Computed values

compound, symmetry, method, phonon-limited electrical resistivity at 77 K from the Ziman formula [μΩ cm], phonon-limited (1/ρ)(dρ/dT) at room temperature [% per K], electron momentum relaxation time at room temperature (Drude model) [fs], DFT-PBEsol intraband plasma frequency [eV]
hexagonal LaI, P6₃/mmc, PBEsol, 5.41, 0.34, 20.6, 3.02